First-principles data

[r2SCAN meta-GGA] Hf4C2TeSe in P-6m2: unscreened plasma energy of free electrons = 3.29 eV, least unscreened plasma energy over polarisations = 2.53 eV, lowest plasmon = 19.82 eV, plasmonic quality −ε1/ε2 at 633 nm = 0.07, sunlight absorbed by an opaque piece = 49 %, daylight through a 10 nm film = 37 %
[r2SCAN+rVV10] IrPt3S8 in #166: formation energy = -0.4 eV/atom
[r2SCAN meta-GGA] MgPd2Si2Sr in #164: mean Bader charge (Sr) = 1.42 e, mean Bader charge (Mg) = 1.62 e, mean Bader charge (Pd) = -1.23 e, mean Bader charge (Si) = -0.29 e
[HSE06 hybrid DFT] CuO3P in #12: calculated band gap = 3.1 eV
[HSE06 hybrid DFT] AgO8Ta3 in #14: calculated band gap = 3.8 eV
[r2SCAN meta-GGA] Nb2W in #139: mean Bader charge (Nb) = 0.39 e, mean Bader charge (W) = -0.78 e
[r2SCAN shifted to the HSE06 gap] CdO6Pb2U in #14: onset of direct absorption at 1 per μm = 3.37 eV, calculated onset above band gap = 0.12 eV, onset of direct absorption at 10 per μm = 4.37 eV, direct absorption at 589 nm = 0.00 per μm, efficiency of an ideal solar cell 0.5 μm thick by direct absorption = 1.9 %
[r2SCAN meta-GGA] Sr2Cu3AgGe4 in P-4m2: interband ε2 (0.5 eV) = 60, interband ε2 (0.75 eV) = 33, interband ε2 (1 eV) = 28, interband ε2 (1.25 eV) = 24, interband ε2 (1.5 eV) = 16, interband ε2 (2 eV) = 7.9
[r2SCAN meta-GGA] As2K3LaO8 in #4: electron density of states mass = 0.52 m_e, effective density of conduction states at 300 K = 9.5e+18 per cm³, distance to the next conduction band = 0.59 eV, hole mass = 13 m_e, hole density of states mass = 17 m_e, effective density of valence states at 300 K = 1.7e+21 per cm³
[r2SCAN+rVV10] C16H13ClOS in #9: bulk modulus = 12 GPa
[r2SCAN meta-GGA] NiPd4W in #15: volume = 14 Å³/atom
[r2SCAN meta-GGA] Cu2PdZn3 in #123: mean Bader basin volume (Pd) = 16.6 Å³, mean Bader basin volume (Cu) = 12.8 Å³, mean Bader basin volume (Zn) = 11.9 Å³